Computed values

Compound; System; Functional; Shortest zinc-iridium distance [Å]; Bader partial charge on the Zn solute [e]; Change in grain boundary normal expansion with respect to the clean boundary [Å]
Zn-doped Σ5 (001) twist grain boundary of fcc Ir; sitting substitutionally on Ir positions, solute excess counted as 2.71 solute atoms per nm²; DFT-r2SCAN; 2.77; 0.69; 0.00